DFT (r2SCAN) run on Sr₂Pt₂Al intermetallic [C2/c] finished: volume = 24 Å³ per atom
DFT (r2SCAN) run on Sc₂TiWN₅H [P1], (120) face finished: surface energy = 1.3 J/m²
r²SCAN+rVV10 run on RbLa₄InTe₄ (rubidium lanthanum indium telluride) [P2/m], O at an interstitial site finished: binding energy of one added O atom = 4.50 eV, volume that one added O atom takes up = 6.2 Å³, change of the cell's net moment with one O atom added = 0.00 μB
DFT (r2SCAN) run on BeGa₂SnAs₄ (beryllium gallium tin arsenide) [I4̄] finished: bulk modulus = 70 GPa
DFT (r2SCAN) run on Li10Mg3Zn7N10 [P-4m2] finished: density = 4.20 g/cm³, energy above competing phases = 1 meV/atom, cohesive energy = 3.14 eV/atom
DFT (r2SCAN) run on rhombohedral lanthanum cobaltite finished: density = 7.41 g/cm³ [measured: density = 7280 kg/m³ (298 K, theoretical density from lattice constants)]
DFT (r2SCAN) run on La₂BeO₄ (lanthanum beryllium oxide) [I4/mmm] finished: density = 6.81 g/cm³, energy above competing phases = 146 meV/atom, cohesive energy = 6.62 eV/atom
the study of adsorption in HSE06 (starting from r²SCAN's structures) run on LiIrO₂ (lithium iridium oxide) [R3̄m], (0001) face, slab: large finished: adsorption energy of CO by HSE06 = -0.26 eV
DFT (r2SCAN) run on Hf₇WC₈ (hafnium tungsten carbide) [Fm3̄m] finished: volume = 12 Å³ per atom
DFT (r2SCAN) run on NiCuSb₂ (nickel copper antimonide) [P3̄m1], (101̄2) face, non-spin-polarized finished: work function = 4.6 eV
r²SCAN+rVV10 run on magnesium fluoride [P3̄m1] finished: net magnetic moment = 0.0 μB per atom
r²SCAN, against HSE06's band edges run on AgHgTeI [Pmma], H at an interstitial site (remark: relaxed again to a c axis 6% longer than its try's) finished: defect's donor level, below the conduction-band bottom = 0.83 eV, defect's acceptor level, above the valence-band top = 1.34 eV, defect's deepest level, from the nearer band edge = 0.83 eV, formation energy of interstitial H⁺ at the valence-band top = 0.62 eV